Simulation summary

Task: estimate the r2SCAN+D3(BJ) result for a P_{Si} center in Cu1 O3 Si1 (No. 51) (12.5% P) (remark: not the ground state).
Answer: net spin moment of the cell 7 μB and largest spin moment on one atom 0.657 μB

Task: estimate the HSE06 result for a Li_{Cd} center in As4 Cd2 Ge1 (No. 62) (1 in 8) (remark: doubtful: it includes the strain energy of another functional's geometry).
Answer: substitution energy -0.27 eV